DFT results

| Compound | Case | Functional | Remark | ΔWF upon coating [eV] |
|---|---|---|---|---|
| bare Cu(100) surface | ordered monolayer of the sulfonic acid C12H26O3S (R-SO3H → RSO3* + ½ H2, R = dodecyl), 3.94 × 10¹⁴ molecules/cm², 1 per cell | rev-vdW-DF2 | this kind of calculation missed its lab check; such changes were mostly too negative | -1.96 |